Computed values

HfSn₂PtS₈ (space group No. 156), (0001) in-plane biaxial strain of +3.6% by r²SCAN+rVV10 => lattice parameter a 3.750 Å, cell parameter along the c axis 22.50 Å, mass per unit volume 5.258 g/cc, avg. NN distance rNN 2.549 Å, shortest bond length from Sn to its first coordination sphere 2.595 Å, d_max from Sn to its first coordination shell 2.597 Å
Mg₂Cu₂PAs (space group No. 187) by LDA => mean atomic volume 15.5 Å^3/atom
Ni₂AgS₄ (space group No. 10), under 9 GPa by mTASK => DOS near EF (about ±0.4 eV) 0.311 states/eV per atom
Fe₂Pd₅ (space group No. 15), -0.8% uniaxial strain parallel to [010] by GGA-PBEsol => DOS near EF (about ±0.4 eV) 0.856 states/eV per atom, spin polarisation in the vicinity of the Fermi level -54.76 %, largest local magnetic moment (spin contribution) 3.125 μ_B, strain-induced change in total energy 0.505 meV per atom, uniaxial stress (tension positive) -1.594 GPa
MgV3Fe8 (space group R3m) by r²SCAN (remark: doubtful) => mass per unit volume 6.680 g/cc, avg. NN distance rNN 2.514 Å, lattice parameter a 4.781 Å, cell parameter along the c axis 23.50 Å, average nearest-neighbor distance at the 16-coordinate V site 2.834 Å
TlRbK₂Cl₄ (space group No. 10) by GGA-PBEsol => transverse acoustic velocity vT in polycrystalline form 1.650 km s⁻¹, Debye temperature derived from elastic moduli 173.0 K
Ag (space group No. 225) by GGA-PBEsol => DOS near EF (about ±0.2 eV) 0.262 states/eV per atom, mean Fermi velocity ⟨vF⟩ 14.21 10⁵ m/s
Mn₂Al₅Ga (space group No. 55) by PBEsol+DMFT (remark: not the ground state) => computed E_gap 0.00 eV
RuIrNi₂Cu₈ (space group No. 139) by LDA (remark: doubtful: it includes the strain energy of another functional's geometry) => E_form 0.12 eV atom⁻¹
BaTa₂S₆ (space group No. 12), (100) in-plane biaxial strain of +2% by r²SCANh => computed E_gap 2.01 eV
TaNb₂MoCo₈ (space group No. 156), under 5 GPa by GGA-PBEsol => volume change -1.801 %
PSF₃ (space group No. 31) by SevenNet-0+D3(BJ) (machine-learned potential) (remark: doubtful: it relaxed to a cell whose proportions differ from the given one's by over 8%) => modulus of rigidity (Hill average) 5.93 GPa, polycrystalline Young's modulus (Hill) 14.18 GPa, Poisson's ratio from the Hill-averaged bulk and shear moduli 0.197